BEEF-vdW run on monoclinic Nb6C5 (C2/m, #12), vanadium dopant on a niobium site (site 1 of 2), 1/18 substitution finished: DOS near EF (about ±0.4 eV) = 0.374 states/eV per atom
r2SCAN+SOC run on IrYSi (Pnma, #62), hafnium dopant on an yttrium site, 6.25% Hf substitution finished: DOS near EF (about ±0.4 eV) = 0.367 states/eV per atom
DFT (PBEsol) run on In4Sb3Se (I-42m, #121), germanium dopant on an antimony site (site 2 of 2), 1/12 substitution finished: DOS near EF (about ±0.4 eV) = 0.262 states/eV per atom
r2SCAN meta-GGA run on Ni4IrCa2Sb3 (C222, #21), arsenic dopant on an antimony site (4-fold site), 1/9 substitution finished: DOS near EF (about ±0.4 eV) = 0.808 states/eV per atom